{"formula": "aqueous Ga(OH)2(H2O)-NHGa(OH)2(H2O) + HF2⁻ reaction (Ga–N cleavage, GaN cluster model)", "case": "+3 explicit H₂O, c(etchant) = 1 mol/L, metal first coordinates the entering group, alternative to the most favorable path found", "xc": "LC-ωPBE-D3(BJ)/SMD//B3LYP-D4", "remark": "this method missed its lab check; the metal has fewer neighbors than in many solids, so may react far more easily than its film; the metal may hold too few waters; ωB97M-V's barriers on metals are below measured ones; forms with a further bridge, which can be much lower, were left out", "Gibbs energy barrier at 25 °C (largest rise from the reactants or any minimum reached first) [kJ/mol]": 65.1}
{"formula": "non-crystalline HfO2 with 6.7 surface OH groups per square nanometer", "case": "reaction O-H* + Hf(NEtMe)4 → O-Hf(NEtMe)3* + HNEtMe (Hf(NEtMe)4 = tetrakis(ethylmethylamido)hafnium) at a full inhibitor layer of (dimethylamino)trimethylsilane (bound by SiMe3(NMe2) + H* → SiC3H9* + C2H7N; 2.5 per nm²), lateral cell area 1.19 nm², under 10 Pa of gas", "xc": "transition-state theory on r²SCAN+rVV10", "remark": "not checked against measurements; a surface atom is drawn up, over an unknown barrier; from a constrained structure, not a true saddle; one patch of a glass that a learned potential made; the top may be a constrained point on the way into the layer; with estimated vibrations", "Arrhenius activation energy of the reaction from the adsorbed state (250 °C) [eV]": 1.57, "log10 of the prefactor of the reaction from the adsorbed state in s⁻¹ (250 °C)": 9.4, "log10 of the rate constant of the reaction from the adsorbed state in s⁻¹ (250 °C)": -5.8, "log10 of the reverse rate constant in s⁻¹ (250 °C)": 3.5, "log10 of the reaction probability per collision (250 °C)": -17.9}
{"formula": "t-ZrO2 (space group P42/nmc) with 6.25% Y on cation sites, 1.56% compensating V_O and 1.56% uncompensated V_O, each per O site", "case": "stress-free, Zr30Y2O62 SQS supercell, one configuration", "xc": "r²SCAN+rVV10", "remark": "not checked against measurements", "theoretical band gap (counting any defect levels) [eV]": 1.38}
{"formula": "amorphous ternary oxide containing indium and gallium in a mole ratio of 3 to 1", "case": "In atom (with a share of the trapped electrons; neighbours O at 2.14, 2.18, 2.23 and 2.35 Å; nearest metal Ga at 2.70 Å; 3.79 Å from the defect) at an O vacancy holding one H (charge -1; as H on metal; the missing O was bonded to 1 In and 2 Ga; nearest metals Ga at 1.8 Å, In at 2.0 Å, Ga at 2.7 Å, Ga at 3.0 Å and Ga at 3.5 Å)", "xc": "r2SCAN", "remark": "such values missed their lab check, which had only other elements; a learned potential made the glass; it may ionize in a larger cell; metals trap two of the electrons, and in HSE06 such forms are almost never as stable as charge +1; the sign means little, as η is near 1", "quadrupole coupling C_Q of ¹¹⁵In [MHz]": 318, "field-gradient asymmetry η": 0.86}
{"formula": "I in place of one Ru atom in the top plane of the Ru(10-10) surface", "case": "I relaxes off the site", "xc": "BEEF-vdW on rescaled rev-vdW-DF2 geometries", "remark": "the same calculation in rev-vdW-DF2 missed its lab check on pure metals; metastable, as the impurity lies lower away from the site", "substitution energy (I taken from gaseous HI minus ½ H2, Ru returned to solid Ru) [eV]": -1.10, "segregation energy (from the like site 4.6 Å deep, negative if this site is favored) [eV]": -4.83}
{"formula": "the gas-phase dissociative electron attachment e⁻ + YCp3 → YCp2⁻ + Cp", "xc": "r²SCAN-D4//ωB97X-D3(BJ)", "remark": "not checked against measurements", "thermochemical threshold energy at 0 K [eV]": 3.41}
{"formula": "SiClOH on Si-terminated Mo5Si3(110)", "xc": "optB88-vdW//rev-vdW-DF2", "remark": "the same calculation in rev-vdW-DF2 missed its lab check", "formation energy (against H2O(g), SiH4(g), HCl(g) and H2(g)) [eV]": -2.72}
{"formula": "the reaction CH3NH2* → CH3NH* + H* on Hf/N-terminated HfN(100)", "xc": "harmonic transition-state theory on RPBE//rev-vdW-DF2", "remark": "the program warned about an electronic state; the barrier may be too low, as DFT didn't follow the whole path", "log10 of the forward rate constant in s⁻¹ (200 °C)": 2.9, "log10 of the forward rate constant in s⁻¹ (300 °C)": 4.6, "log10 of the forward rate constant in s⁻¹ (400 °C)": 5.9, "log10 of the backward rate constant in s⁻¹ (300 °C, per site at unit coverages)": 0.2, "log10 of the reaction probability per collision from the gas (300 °C)": -7.5}